DFT results

| formula | case | method | remark | SH binding energy Eb (vs. free radical, positive = bound, EF at a-InGaZnO4 midgap) [eV] |
|---|---|---|---|---|
| an O vacancy with added SH near the interface of amorphous Al2O3 on amorphous InGaZnO4 | 0.6 Å into the amorphous Al2O3 from interface 1 | HISS | one site in one model; a lower structure may be missing; the passivant doesn't stay bonded at the defect; includes a wider rearrangement of the stack; its depth differs with its charge; not checked against measurements | 0.42 |